DFT results

[r²SCAN with HSE06 band edges] RbPt2S3 in R-3m, #166, vacancy on the rubidium sublattice (V_Rb) (remark: further charges may be stable): (0/-) CTL above the VBM = 0.21 eV, (0/-) CTL below the CBM = 1.95 eV
[r2SCAN] YRu2Zn20 in Fd-3m, #227, (100) surface plane, YZn4-terminated, with 2 Zn beneath and, on the other side, terminated by 2 Zn, with 4 Zn beneath: average surface formation energy = 1.42 J/m2, mean tensile surface stress averaged over in-plane directions = 0.8 N/m
[r²SCAN with HSE06 band edges] cubic HfV2O7 in Pa-3, #205, oxygen interstitial (O_i): number of unpaired electrons in the +2 charge state = 0.00, number of unpaired electrons in the +1 charge state = 1, number of unpaired electrons in the 0 charge state = 0.00, number of unpaired electrons in the -2 charge state = 0.00
[r²SCAN with HSE06 band edges] RbNdMo2O8 in Pbcn, Sm on Nd's site, in the growth that favours it most: E_f(q = 0, EF = E_VBM) = 0.06 eV
[r²SCAN with HSE06 band edges] perovskite YGaO3, vacancy on the yttrium sublattice (V_Y): PL FWHM (300 K, electron capture, initial charge -2) = 0.66 eV
[PBE0] monoclinic HfO2, carbon-on-oxygen substitution neighboring a fluorine interstitial (C_O–F_i) (remark: C_O–F_i can rearrange into a lower defect; F_i can rearrange into a lower defect): Eb (C_O (q = +1) + F_i (q = -1) → (C_O–F_i) (q = 0), positive = bound) = 1.84 eV, Eb (C_O (q = -2) + F_i (q = -1) → (C_O–F_i) (q = -3), positive = bound) = -0.17 eV
[r²SCAN+rVV10 with HSE06 band edges] stibnite (Sb2S3): p-type limit of EF − EV = 0.29 eV, EC − EF at the n-type dopability limit = 0.51 eV
[r²SCAN+U] LaCoSeO6 in P312, #149, (11-22) surface plane, O-terminated, with 2 O beneath: surface energy γ = 1.1 J/m2